Computed values

With DFT (r2SCAN), we obtain for Ir2Y3 (#148) a net transport spin polarization along the majority-spin direction of 0.0 %, a minimum plasma energy ħω_p over all directions of 1.73 eV, a highest Drude plasma frequency along any direction of 2.21 eV, a bulk resistivity times mean free path, ρ_0λ of 33.5 10⁻¹⁶ Ω m², a resistivity times electron mean free path along the axis where the product is smallest of 29.3 10⁻¹⁶ Ω m² and a resistivity times electron mean free path along the axis where the product is largest of 46.8 10⁻¹⁶ Ω m².
Calculations on TlMgY (#189) with r2SCAN+rVV10 yield a net transport spin polarization along the majority-spin direction of 0.0 %, a v_F (rms) of 4.59 10⁵ m/s, a minimum plasma energy ħω_p over all directions of 1.11 eV, a bulk resistivity times mean free path, ρ_0λ of 114.6 10⁻¹⁶ Ω m², a resistivity times electron mean free path along the axis where the product is smallest of 65.0 10⁻¹⁶ Ω m² and a resistivity times electron mean free path along the axis where the product is largest of 185.6 10⁻¹⁶ Ω m².